Task: estimate the r2SCAN result for BaMg2IrGa in P4/mmm.
Answer: intraband plasma frequency 2.98 eV, Fermi-surface rms average of vF 5.78 ×10⁵ m/s, electrical resistivity times electron MFP 34.4 ×10⁻¹⁶ Ω m², smallest principal plasma frequency 2.60 eV, ħω_p (max) 3.62 eV and best-axis ρλ 20.6 ×10⁻¹⁶ Ω m²

Q: What does r2SCAN with HSE06 band edges give for interstitial Zr in Ba4Zr3O10 in I4/mmm (in the growth that favours it most)?
A: The defect formation energy at mid-gap is -1.09 eV.

Task: estimate the r2SCAN with hybrid band edges result for the a-Ti0.7Sm0.3O1.85/4H-SiC interface (remark: a learned potential made the glass; this method failed a lab check: barrier for electrons; 4f levels left out).
Answer: conduction-band offset ΔEc (insulator relative to the semiconductor) -0.184 eV

Task: estimate the r2SCAN result for La2AuIn3 in No. 25.
Answer: Vzz at the Au nucleus 40.3 ×10²¹ V/m², EFG asymmetry parameter η at the Au site 0.13, unsigned quadrupole coupling constant (QCC) of Au 533 MHz and highest NQR transition frequency for Au 267 MHz

Q: What does r2SCAN give for La2IrZn7 in P-4m2?
A: The unsigned quadrupole coupling constant (QCC) of Ir is 68.7 MHz and the highest NQR transition frequency for Ir is 34.4 MHz.

Task: estimate the r2SCAN result for ThAl in Cmcm.
Answer: unsigned quadrupole coupling constant (QCC) of Al 2.20 MHz and highest NQR transition frequency for Al 0.660 MHz

Task: estimate the r2SCAN with HSE06 band edges result for interstitial Bi in YBi(PO4)2 in I-4m2 (in the growth that favours it most) (remark: further charges may be stable).
Answer: formation energy E_f of the defect with charge +2 for a Fermi level at the top of the valence band 0.61 eV

Q: What does r2SCAN+U shifted to the HSE06 gap give for Co2P5O16 in No. 13?
A: The direct absorption coefficient at 589 nm is 14 per μm.

Q: What does r2SCAN+SOC give for La2MgFeC in No. 123?
A: The Fe orbital moment for magnetization along the a axis is 0.036 μ_B.

Task: estimate the r2SCAN+rVV10 result for cubic silicon (111) deposited on monoclinic magnesium molybdate (110).
Answer: separation work 0.81 J m-2 and interface dipole 1.33 eV

Task: estimate the r2SCAN+SOC result for Hf2MnPd9 in P4/mmm.
Answer: magneto-crystalline anisotropy energy density K_MCA -0.17 MJ/m³ and magnetocrystalline energy -0.20 meV per magnetic atom

Task: estimate the r2SCAN result for La4PtAl in No. 11.
Answer: Vzz at the Pt nucleus -27.1 ×10²¹ V/m² and EFG asymmetry parameter η at the Pt site 0.80

Task: estimate the r2SCAN result for Hf2TiAu in No. 123.
Answer: Vzz at the Au nucleus -19.0 ×10²¹ V/m², EFG asymmetry parameter η at the Au site 0.00, unsigned quadrupole coupling constant (QCC) of Au 251 MHz and highest NQR transition frequency for Au 125 MHz

Q: What does r2SCAN give for K3Y(BO3)2 in No. 58 (at a temperature of 300 K)?
A: The median free path of the heat carriers is 2.1 nm and the thermal-conductivity-weighted median phonon lifetime is 0.94 ps.

Task: estimate the r2SCAN result for the 197Au Mössbauer spectrum of DyAuSn in P63mc.
Answer: quadrupole splitting ΔEQ of Au 0.36 mm/s, Vzz at the Au nucleus 3.38 ×10²¹ V/m² and EFG asymmetry parameter η at the Au site 0.00

Q: What does r2SCAN give for YScAu2 in No. 123?
A: The Vzz at the Au nucleus is -7.91 ×10²¹ V/m², the EFG asymmetry parameter η at the Au site is 0.00, the unsigned quadrupole coupling constant (QCC) of Au is 105 MHz and the highest NQR transition frequency for Au is 52.3 MHz.

Task: estimate the r2SCAN+SOC result for Hf3Ta3FeGa2 in P-62m.
Answer: orbital moment μL of Ta for spins parallel to the c axis -0.007 μ_B, orbital moment μL of Fe for spins parallel to the c axis 0.014 μ_B and Ta orbital moment for magnetization along the a axis -0.006 μ_B

Q: What does r2SCAN+rVV10 give for NiP2S6 in No. 5?
A: The r.m.s. amplitude of vibration of sulfur parallel to the a axis at 298 K is 0.100 Å, the square root of the b-axis mean-square displacement of S at 298 K is 0.102 Å and the r.m.s. amplitude of thermal vibration of S along the c-axis at T = 298 K is 0.126 Å.

Q: What does r2SCAN with HSE06 band edges give for an antimony-on-cadmium antisite defect in K3Cd2SbO6 in No. 12 (in the growth limit that most favours this defect) (remark: further charges may be stable)?
A: The defect formation energy at mid-gap is -0.04 eV.

Q: What does r2SCAN+rVV10 with HSE06 band edges give for BiClTe on GaSe (remark: this method failed a lab check: barrier for holes)?
A: The valence band discontinuity ΔEv (positive if higher in the bottom layer) is -0.469 eV.

Q: What does r2SCAN give for ZrCo4Al in No. 216?
A: The TMF is 1150 K and the Weiss constant θ is 1150 K.

Task: estimate the r2SCAN+rVV10 shifted to the HSE06 gap result for CsNbSe3 in No. 36.
Answer: direct absorption coefficient at 589 nm 22 per μm

Q: What does r2SCAN+SOC give for NaCrTiS4 in Cm?
A: The magneto-crystalline anisotropy energy density K_MCA is 0.0056 MJ/m³ and the magnetocrystalline energy is 0.0050 meV per magnetic atom.

Q: What does r2SCAN give for BaPdPtGa in No. 160?
A: The Vzz at the Pt nucleus is 22.2 ×10²¹ V/m² and the EFG asymmetry parameter η at the Pt site is 0.00.

Q: What does HSE06+SOC give for hole-type charge carriers in C16H20FeN14S2 in No. 2 (remark: The holes are so heavy that they may hop rather than move in bands, which the calculation assumes)?
A: The S (300 K, doping 1e+21 cm⁻³) is 118 uV/K.

Q: What does r2SCAN give for the 193Ir Mössbauer spectrum of Ba2IrPd3Sb4 in P-4m2?
A: The quadrupole splitting ΔEQ of Ir is 0.34 mm/s, the Vzz at the Ir nucleus is 2.24 ×10²¹ V/m² and the EFG asymmetry parameter η at the Ir site is 0.00.

Q: What does r2SCAN+rVV10 give for K2NaNpSe4 in P2/m?
A: The energy above the convex hull is 72 meV/atom.

Q: What does r2SCAN give for MgPd2Au in No. 123?
A: The Vzz at the Au nucleus is -10.2 ×10²¹ V/m², the EFG asymmetry parameter η at the Au site is 0.00, the unsigned quadrupole coupling constant (QCC) of Au is 135 MHz and the highest NQR transition frequency for Au is 67.7 MHz.

Task: estimate the r2SCAN result for α-Sr3(PO4)2 (at a temperature of 300 K).
Answer: a-axis phonon thermal conductivity κph 1.9 W m-1 K-1 and lattice thermal conductivity along the b axis 1.9 W m-1 K-1

Q: What does r2SCAN+rVV10 give for CuIn3P2Te2 in No. 115?
A: The r.m.s. amplitude of thermal vibration of Te along the c-axis at T = 298 K is 0.106 Å and the u_rms,⊥c(Te, 298 K) is 0.110 Å.

Task: estimate the r2SCAN+SOC result for Fe2As3Se in No. 6.
Answer: magneto-crystalline anisotropy energy density K_MCA 0.080 MJ/m³ and magnetocrystalline energy 0.024 meV per magnetic atom

Q: What does r2SCAN+SOC give for MoCr2Ga in Ama2?
A: The magneto-crystalline anisotropy energy density K_MCA is 0.21 MJ/m³ and the magnetocrystalline energy is 0.036 meV per magnetic atom.